Simulation summary

formula  symmetry  theory  result
La4Au2N  Cmce  DFT (r2SCAN)  Im ε_inter at ħω = 3 eV 5.4; Im ε_inter at ħω = 5 eV 6.9
MnFe6Ga  P-6m2  DFT (r2SCAN)  Im ε_inter at ħω = 3 eV 16; Im ε_inter at ħω = 5 eV 6.8
Pd4CuAgAu2  P4/mmm  DFT (r2SCAN)  Im ε_inter at ħω = 0.5 eV 61; Im ε_inter at ħω = 0.75 eV 34; Im ε_inter at ħω = 1 eV 28; Im ε_inter at ħω = 1.25 eV 24; Im ε_inter at ħω = 1.5 eV 20; Im ε_inter at ħω = 2 eV 16
Mg2IrIn  P6_3/mmc  DFT (r2SCAN)  Im ε_inter at ħω = 3 eV 7.9; Im ε_inter at ħω = 5 eV 6.5
LaAg8Sn3  P3m1  DFT (r2SCAN)  Im ε_inter at ħω = 0.5 eV 125; Im ε_inter at ħω = 0.75 eV 68; Im ε_inter at ħω = 1 eV 57; Im ε_inter at ħω = 1.25 eV 56; Im ε_inter at ħω = 1.5 eV 41; Im ε_inter at ħω = 2 eV 21
YZn11Ga  C2/m  DFT (r2SCAN)  Im ε_inter at ħω = 3 eV 18; Im ε_inter at ħω = 5 eV 4.4
Zr5In3  Cmmm  DFT (r2SCAN)  Im ε_inter at ħω = 0.5 eV 94; Im ε_inter at ħω = 0.75 eV 57; Im ε_inter at ħω = 1 eV 40; Im ε_inter at ħω = 1.25 eV 31; Im ε_inter at ħω = 1.5 eV 27; Im ε_inter at ħω = 2 eV 18
ZrNb4S8  P6_3/mmc  DFT (r2SCAN)  Im ε_inter at ħω = 0.5 eV 1.9; Im ε_inter at ħω = 0.75 eV 4.3; Im ε_inter at ħω = 1 eV 7.1; Im ε_inter at ħω = 1.25 eV 7.5; Im ε_inter at ħω = 1.5 eV 13; Im ε_inter at ħω = 2 eV 8.9
Sr3Pd2Sn3  C2/m  DFT (r2SCAN)  Im ε_inter at ħω = 0.5 eV 51; Im ε_inter at ħω = 0.75 eV 42; Im ε_inter at ħω = 1 eV 33; Im ε_inter at ħω = 1.25 eV 24; Im ε_inter at ħω = 1.5 eV 18; Im ε_inter at ħω = 2 eV 11
Ca3Pd4Sb2  C2/m  DFT (r2SCAN)  Im ε_inter at ħω = 3 eV 8.5; Im ε_inter at ħω = 5 eV 5.9
MgCu2As2  I4/mmm  DFT (r2SCAN)  Im ε_inter at ħω = 3 eV 8.2; Im ε_inter at ħω = 5 eV 7.6
YSc2S3  Immm  DFT (r2SCAN)  Im ε_inter at ħω = 0.5 eV 27; Im ε_inter at ħω = 0.75 eV 6.6; Im ε_inter at ħω = 1 eV 3.2; Im ε_inter at ħω = 1.25 eV 2.2; Im ε_inter at ħω = 1.5 eV 1.8; Im ε_inter at ħω = 2 eV 1.7
La2RuAl  P6_3cm  DFT (r2SCAN)  Im ε_inter at ħω = 3 eV 17; Im ε_inter at ħω = 5 eV 7.6
YScIrCu  F-43m  DFT (r2SCAN)  Im ε_inter at ħω = 3 eV 8.5; Im ε_inter at ħω = 5 eV 13
Y2NiAlSi  Imm2  DFT (r2SCAN)  Im ε_inter at ħω = 3 eV 12; Im ε_inter at ħω = 5 eV 7.5
Mn2AlSi  Pmmm  DFT (r2SCAN)  Im ε_inter at ħω = 0.5 eV 31; Im ε_inter at ħω = 0.75 eV 34; Im ε_inter at ħω = 1 eV 35; Im ε_inter at ħω = 1.25 eV 28; Im ε_inter at ħω = 1.5 eV 24; Im ε_inter at ħω = 2 eV 20
Y2ScPdO  P4/mmm  DFT (r2SCAN)  Im ε_inter at ħω = 3 eV 7.4; Im ε_inter at ħω = 5 eV 5.7
Sc5SbSe4  Immm  DFT (r2SCAN)  Im ε_inter at ħω = 0.5 eV 23; Im ε_inter at ħω = 0.75 eV 7.4; Im ε_inter at ħω = 1 eV 4.3; Im ε_inter at ħω = 1.25 eV 3.3; Im ε_inter at ħω = 1.5 eV 3.8; Im ε_inter at ħω = 2 eV 3.7
La5ZnAl4  P4/mmm  DFT (r2SCAN)  Im ε_inter at ħω = 0.5 eV 24; Im ε_inter at ħω = 0.75 eV 18; Im ε_inter at ħω = 1 eV 36; Im ε_inter at ħω = 1.25 eV 48; Im ε_inter at ħω = 1.5 eV 40; Im ε_inter at ħω = 2 eV 22
LiSmCu2P2  P-3m1  DFT (r2SCAN)  Im ε_inter at ħω = 3 eV 13; Im ε_inter at ħω = 5 eV 9.6
LaPtSi2  Cmcm  DFT (r2SCAN)  Im ε_inter at ħω = 3 eV 11; Im ε_inter at ħω = 5 eV 8.0
HfFe3B2  P6/mmm  DFT (r2SCAN)  Im ε_inter at ħω = 0.5 eV 40; Im ε_inter at ħω = 0.75 eV 31; Im ε_inter at ħω = 1 eV 36; Im ε_inter at ħω = 1.25 eV 30; Im ε_inter at ħω = 1.5 eV 22; Im ε_inter at ħω = 2 eV 21
Zr2Rh5Ga  Pbam  DFT (r2SCAN)  Im ε_inter at ħω = 3 eV 25; Im ε_inter at ħω = 5 eV 11
MgPd3Al6  P21/m  DFT (r2SCAN)  Im ε_inter at ħω = 0.5 eV 71; Im ε_inter at ħω = 0.75 eV 42; Im ε_inter at ħω = 1 eV 35; Im ε_inter at ħω = 1.25 eV 28; Im ε_inter at ħω = 1.5 eV 23; Im ε_inter at ħω = 2 eV 22